Simulation summary

DFT-PBEsol run on tetragonal AuPd2V (#123) finished: lowest optical phonon at the zone centre (negative if imaginary) = 77.42 cm⁻¹, resistivity from phonons at 300 K (in the basal plane) = 11.27 μΩ cm, resistivity from phonons at 300 K (along c) = 20.54 μΩ cm, electron-phonon coupling constant λ = 0.486, electrons' mean free path at 300 K = 7.889 nm
MACE-MPA-0 (machine-learned potential) run on tetragonal Co2CaSiSb (#107), +2.4% biaxial strain in the (001) plane finished: energy relative to the unstrained cell = 7.771 meV/atom, mean in-plane stress, positive in tension = 2.974 GPa
DFT-r2SCAN run on CdZr2N (R-3m), on the lattice of MgZr2N finished: resistivity from phonons at 300 K (in the basal plane) = 35.58 μΩ cm, resistivity from phonons at 300 K (along c) = 50.30 μΩ cm, electron-phonon coupling constant λ = 0.670, electrons' mean free path at 300 K = 4.255 nm
GW (G0W0@r2SCAN) run on tetragonal AlCu2BSe4 (#82) finished: calculated smallest direct gap = 2.288 eV
DFT-HSE06 run on rhombohedral Sc4Ba3O9 (#148) finished: lowest optical phonon at the zone centre (negative if imaginary) = 55.56 cm⁻¹
DFT-r2SCAN run on cubic Ag3Ir (#221) finished: phonon-limited resistivity at 300 K = 8.2 μΩ cm
MS1 run on orthorhombic ordered Ba0.5Ca0.5BiO2I (#38) (remark: doubtful: it includes the strain energy of another functional's geometry) finished: energy of mixing from CaBiO2I and BaBiO2I in the Cmcm structure = 10.63 meV/atom
DFT-r2SCAN run on hexagonal Ga2Mg (#191) finished: density of states within about 0.2 eV of the Fermi level = 0.284 states/eV per atom, mean Fermi velocity = 13.71 10⁵ m/s
DFT-PBEsol run on tetragonal AlFe6Ge (#123) finished: transverse speed of sound in a polycrystal = 3.195 km/s, elastic Debye temperature = 470.7 K
DFT-r2SCAN run on tetragonal GaPtMg2Sr (#107) finished: resistivity times mean free path, ρλ (along c) = 12.23 10⁻¹⁶ Ω m²
OFR2 run on tetragonal InZn5Te (#123) finished: density of states within about 0.2 eV of the Fermi level = 0.313 states/eV per atom
r2SCAN+D3(BJ) run on tetragonal Ga2MgSiN4 (#121), at 3 GPa (remark: without LO-TO splitting) finished: top optical phonon = 830 cm-1